First-principles data

Calculations on a Cl atom (bonded to Hf; one of 2 alike) of intact adsorbed HfCl4 on surface-hydroxylated m-HfO$_{2}$($\bar{1}$11) (2.3 OH_t and 2.3 OH_br per nm²) (coverage 0.76 per nm²) with PBEsol ΔSCF on r²SCAN+rVV10 geometries (remark: not checked against measurements; partly dissociated, with a bond stretched by over 18%; at best metastable, as a reacted form is lower; a bond of the surface opens) yield a Cl 2p3/2 core-level shift (CLS) from the line of Cl bound to Hf in gas-phase HfCl$_{4}$ of -2.91 eV.
With LAK on r²SCAN geometries, we obtain for a Zn atom (bonded to 4 O; 3.80 Å from the defect) at an O vacancy (charge +2; the missing O was bonded to 1 In and 3 Zn; nearest metals In at 2.1 Å, Zn at 2.3 Å, Zn at 2.5 Å, Zn at 2.8 Å and Ga at 3.4 Å) in amorphous In-Ga-Zn oxide (In:Ga:Zn = 1:1:2) (remark: such values missed their lab check; a learned potential made the glass) a nuclear quadrupole coupling constant C_Q of ⁶⁷Zn of 21.0 MHz.
Calculations on SiN(CH$_{3}$)$_{2}$* on Si-terminated TiSi$_{2}$(021) (C49 phase, cell with a < c < b) with rev-vdW-DF2 yield a d$_{min}$(Si_ads-Si_surf) of 2.54 angstrom, a nearest-neighbour Si_ads–Ti_surf distance of 2.67 angstrom, a d_C–N of the adsorbed species of 1.45 angstrom and a d_N–Si of the adsorbed species of 1.72 angstrom.
Calculations on Cr on Ge's site in zinc-blende GeSi (F-43m) (in the growth that favours it most, with chemical potentials relative to the elements of -0.79 eV for Cr and 0 eV for Ge) with r²SCAN with HSE06 band edges (remark: not checked against measurements) yield a defect formation energy at the valence band maximum (q = 0) of 3.06 eV, a defect formation energy at the valence band maximum (q = -1) of 3.83 eV, a defect formation energy at the valence band maximum (q = -2) of 5.12 eV and a formation energy (E$_{F}$ = E$_{g}$/2) of 3.06 eV.
Calculations on antimony replacing tin in alpha-tin(II) oxide with r²SCAN+rVV10 yield a QTAIM charge of the Sb atom with the defect in the +1 charge state of 1.83 e.
With DD-PBE0, we obtain for (N$_{2}$)_i in amorphous In–Ga–Zn–O (In:Ga:Zn = 2:3:1) (at a site beside a void where it rests at charge 0 as an N2 molecule, with N bonded to no metal, and N bonded to no metal, Fermi level at the conduction band minimum, against N2 gas) (remark: a learned potential made the glass; not checked against measurements; without dispersion; one site in one model) an E$_{form}$, charge state 0 of 1.39 eV.
Calculations on InP (F-43m) with Sn on 3.12% of the In sites (6.1×10²⁰ cm⁻³) (periodic array of neutral dopants, at the undoped r2SCAN+rVV10 lattice) with DFT (r2SCAN) (remark: not checked against measurements) yield a spin-orbit correction to the Fermi energy measured from the conduction band minimum of the undoped host with rigid bands at the same electron density of -0.003 eV.
With ωB97X-D3(BJ), we obtain for the gas-phase reaction Ru(chd)(CO)2 + SiH3OH → RuH(OSiH3)(chd)(CO)2 (second reactant: a molecular model of a lone silanol, in its smallest model; surface modeled: silica; chd: 1,3-cyclohexadiene) (remark: the path may end in a higher isomer of the product) a reaction entropy ΔS$_{r}$ (298 K, 1 bar) of -180.1 J/(mol K) and a ZPE contribution to the enthalpy of reaction of 1.1 kJ mol⁻¹.
Calculations on a Zn atom (bonded to 4 O; 2.97 Å from the defect) at an O vacancy (charge +2; the missing O was bonded to 4 In; nearest metals In at 2.1 Å, In at 2.3 Å, In at 2.3 Å, In at 2.6 Å and Zn at 3.0 Å) in amorphous In-Zn oxide (In:Zn = 1:1) with HSE06 on r²SCAN geometries (remark: such values missed their lab check; a learned potential made the glass) yield a nuclear quadrupole coupling constant C_Q of ⁶⁷Zn of -13.2 MHz.
With transition-state theory on r²SCAN+rVV10, we obtain for dichlorobis(cyclopentadienyl)hafnium adsorbed on a full inhibitor layer of bis(dimethylamino)dimethylsilane (bound by SiMe2(NMe2)2 → SiC4H12N* + C2H6N*; 1.3 per nm²), less one molecule per cell, on bare W(110) slab (1.48 nm² cell, gas at 10 Pa) (remark: not checked against measurements; with estimated vibrations) a log₁₀ of the equilibrium fractional surface coverage of the undissociated molecule at 250 °C, reactions excluded of 0.0.
Calculations on the dissociation of adsorbed OCHC(O)O into adsorbed CHC(O)O and O on Cu(111) with harmonic transition-state theory on RPBE//rev-vdW-DF2 yield a log10 of the rate constant of the forward reaction in s⁻¹ at 200 °C of -12.4, a log10 of the rate constant of the forward reaction in s⁻¹ at 300 °C of -8.2, a log10 of the rate constant of the forward reaction in s⁻¹ at 400 °C of -5.2 and a log10 of the reverse rate constant in s⁻¹ at 300 °C, per site at unit coverages of 6.0.
With ωB97X-D3(BJ), we obtain for gaseous CH2CN⁻ (singlet, anion of: cyanomethyl radical) a C–H bond length of 1.086 angstrom, an interatomic distance d(C-C) of 1.391 angstrom and a C–N bond length of 1.175 angstrom.